* clean anatase TiO2(101), C atom (in C6H14N; bonded to H, N and 2 C; C-N 1.48 Å, C-C 1.53 Å) of the adsorbed product of the step SiH3* → SiH2* + H* (earlier: SiH3(NiPr2) dissociates at its bond to NiPr2), adsorbate coverage of 0.86 per nm²: r2SCAN ΔSCF on r2SCAN+rVV10 geometries (remark: not checked against measurements; the product may have lower forms) core-level C 1s binding-energy shift (relative to C bonded to H, N and 2 C in gaseous SiH3(NiPr2)) -0.99 eV, initial-state part of the C 1s shift (relative to C bonded to H, N and 2 C in gaseous SiH3(NiPr2)) 0.38 eV, final-state (screening) part of the C 1s shift (relative to C bonded to H, N and 2 C in gaseous SiH3(NiPr2)) -1.37 eV
* In-Ga-Zn oxide (amorphous, 2:1:3 metal atomic ratio), O atom (bonded to 4 Zn at 1.91 to 2.07 Å), pristine structure from quench run 4: LAK on r2SCAN geometries (remark: such values missed their lab check; a learned potential made the glass; the sign means little, as η is near 1) NQCC C_Q for ¹⁷O 1.32 MHz
* a-Y2O3, reaction Y-O + NH3 → Y-NH2 + H-O of one molecule with one Y-O bond, site: 2.44 Å Y–O bond (typical), attacked Y CN 6 (O), leaving O with 4 Y neighbours at 100°, 106° and 142° to the bond, end point of the reaction: r2SCAN+rVV10 (remark: a learned potential made the glass; other bonds change too; the attacked bond doesn't fully break) Bader charge on the attacked Y atom 2.22 e, atoms-in-molecules (AIM) net charge of the leaving oxygen -1.42 e, partial charge (Bader) on the molecule's N -1.57 e, partial charge (Bader) on the transferred H 0.60 e
* ordered Mg₀.₅Zn₀.₅Se [P4̄m2, no. 115], potassium-on-zinc substitution, an ordered alloy: r2SCAN+rVV10 minimum K–Se interatomic distance in charge state 0 2.93 Å, magnitude of the K displacement from its lattice site for defect charge 0 0.42 Å
* α-cristobalite SiO2(101) with a single-silanol density of 4.9 nm⁻², band of the bend of SiH bonded to two N and O (the higher in wavenumber of 2 such; one mode per cell) at the reacting site after the step O-SiMe3* + SiH(NMe2)3 → O-SiH(NMe2)2* + SiMe3(NMe2) (earlier: SiMe3(NMe2) binds at O-H and loses NMe2 as HNMe2), cell area 1.6 nm²: r2SCAN+rVV10 (remark: such values missed their lab check in r2SCAN+rVV10; the product may have lower forms) band position (harmonic approximation) 889 cm-1
* monoclinic P21/c HfO2 (001) sandwiched between O-terminated RuO2(100) electrodes under short-circuit conditions, 8 cation planes thick, clamped to the polar phase's lattice, twofold axis a along the polar phase's long axis, rutile RuO2 strained to fit the film, single domain: TASK on r2SCAN+rVV10 geometries (remark: the same calculation in HSE06 missed its lab check; an electrode reconstructed; an interface reacted) n-type Schottky barrier height Φ_Bn (mean of the two interfaces) 3.70 eV, Φ_Bp (mean of top and bottom interfaces) 1.79 eV
* gaseous V(NtBu)Br3, name: tribromo(tert-butylimido)vanadium: ωB97X-D3(BJ) net Hirshfeld charge on the V atom 0.29 e, Hirshfeld charge on the NtBu ligand 0.05 e, partial charge per Br atom (Hirshfeld) -0.12 e
* indium gallium oxide (amorphous, 3 In per 1 Ga), O atom (bonded to 3 In and 1 Ga at 1.86 to 2.45 Å), pristine structure from quench run 7: r2SCAN with semicore states (remark: such values missed their lab check; a learned potential made the glass) NQCC C_Q for ¹⁷O 2.46 MHz
* C dangling bond with three Si neighbors and an added Cl atom near the 4H-SiC(0001)/Al2O3 interface, distance from interface 2 1.1 Å, within 4H-SiC, (000-1) C-face in contact with Al2O3: r²SCAN (remark: one site in one model; the site was built around H, so may be tight; a lower structure may be missing; the passivant also bonds to other atoms; not checked against measurements) detachment energy of chlorine as a free atom, with the charge state staying at 0 0.30 eV
* 3C-GaP, S_P–Zn_Ga, lowest-energy configuration for each charge state: DD-r2SCAN (remark: not checked against measurements) relaxation volume in charge state 0 0.0 Å3, slope of the defect formation energy versus biaxial strain in the (001) plane (tensile positive) for charge state 0 0 meV/%, minimum ∂E_form/∂ε over orientations, uniaxial tension along [110] with lateral relaxation, charge state 0 -1 meV/%, strain derivative of the defect formation energy for uniaxial stress along [110] (tensile strain positive), charge state 0, maximum over defect orientations 1 meV/%
* pristine Cu2O(111), O atom (in C11H19O2; bonded to C, and to Cu of the surface; one of 2 alike) of reacted 2,2,6,6-tetramethyl-3,5-heptanedione (enol) (split into C11H19O2 (on Cu) and H (on O)), adsorbate coverage of 0.81 per nm²: HSE06 ΔSCF on r2SCAN+rVV10 geometries (remark: its lab check passed, but had no case like this; another termination may be more stable; the surface is metastable, as it has a lower form; includes a rearrangement of the slab; other products may be lower; less sure, as electrons probably drifted into a level that the hole pulls down) E_B(O 1s) (adsorbate-free surface E_vac = 0, calibrated to one experimental line) 536.73 eV, O 1s binding energy shift relative to the substrate peak 1.06 eV
* bare (0001)-oriented slab of hexagonal La2O3, surface O atom (bonded to O and 3 La; 1.4 Å below the adsorbate-free surface's top heavy atom) beside reacted ClF3 (split into ClF (on La) and 2 × F (on La)), adsorbate coverage of 0.83 per nm²: PBEsol ΔSCF on r2SCAN+rVV10 geometries (remark: its lab check passed, but had no case like this; other products may be lower; a little less sure, as it converged slowly) E_B(O 1s) (adsorbate-free surface E_vac = 0, calibrated to one experimental line) 536.36 eV
* intermediate of the gas-phase ligand exchange NiCp(NO) + AlH3 → NiH(NO) + AlH2Cp, singlet state, old and new bonds both present: r2SCAN-D4//ωB97X-D3(BJ) (remark: not checked against measurements; spin-contaminated) enthalpy at 298 K with respect to the infinitely separated reactants -40.1 kJ/mol
* CdTe [F-43m], interstitial H at the Te core of the 30° Shockley partial, Burgers vector 1/6⟨112⟩, line along ⟨110⟩, glide plane (111), lowest core structure found, one defect per 18.5 Å of line: r²SCAN (remark: not checked against measurements) Fermi level above the bulk VBM at which the defect in the bulk changes between charge states +1 and -1 1.01 eV
* Ga–P bond scission in Ga(OH)2(H2O)-PH2, a molecular model of GaP, via acidic hydrolysis with H3O⁺ in water, no further explicit waters, etchant at 1 mol/L, hydrolysis: ωB97M-V/SMD//B3LYP-D4 (remark: this method missed its lab check; includes the metal's uptake of water; the metal may hold too few waters; with so few waters the separated reactants lie too high, so the etchant seems too reactive) Gibbs energy of the reaction intermediate referenced to the infinitely separated reactants (bond still intact, nothing newly coordinated to the metal except water, 25 °C) -50.4 kJ/mol
* MgZnO2(Pmc21):Ga_Zn 6.25%, 1.3×10²¹ cm⁻³, long-range-ordered alloy, regularly spaced neutral dopants, constrained to the pristine r2SCAN cell, no SO coupling: HSE06 on r2SCAN geometries (remark: not checked against measurements) electron Fermi energy referenced to the conduction band edge 1.138 eV